r²SCAN run on orthorhombic Al8 Li1 Mn2 (Pbam) finished: K0 = 80 GPa
r²SCAN run on Ag2GaAlO4 (P-3m1) finished: K0 = 167 GPa
r2SCAN+rVV10 run on orthorhombic Al1 Y1 (Cmcm) finished: K0 = 63 GPa
r²SCAN run on triclinic Ge2 O48 Si21 Tc1 (P1) finished: K0 = 40 GPa
GGA-PBEsol run on Sc6FeAs2 (P-62m) finished: K0 = 90 GPa
r²SCAN run on cubic Be1 Cu7 (Fm3̄m) finished: K0 = 162 GPa
r²SCAN run on cubic Hf1 Mg6 O8 (Fm3̄m) finished: K0 = 138 GPa
r²SCAN run on rhombohedral F6 Mg1 Pt1 (R3̄) finished: K0 = 37 GPa
r2SCAN+rVV10 run on monoclinic Bi3 In1 Se8 Sn2 (C2/m) finished: K0 = 36 GPa
r2SCAN+rVV10 run on tetragonal hafnium germanate (I4₁/a) finished: K0 = 244 GPa; vs expt.: bulk modulus = 242 GPa
r2SCAN+rVV10 run on tetragonal Ca1 Pr2 Te4 (I4̄2d) finished: K0 = 50 GPa
r2SCAN+rVV10 run on orthorhombic Al3 Ge3 Pu2 (Pmmm) finished: K0 = 85 GPa
r²SCAN run on AcNiAl (P213) finished: K0 = 66 GPa
r²SCAN run on LiRh2Bi (Fm-3m) finished: K0 = 142 GPa
r2SCAN+rVV10 run on Sr3Al2N4 (Pnna) finished: K0 = 97 GPa
r²SCAN run on B33 HfPt (Cmcm) finished: K0 = 190 GPa